Crystal & Space group & Functional & Calculated lowest direct band-gap energy E$_{dir}$ [eV] \\
\hline
O6 Pb1 Sn1 Zr2 & R3m & PBE & 2.647 \\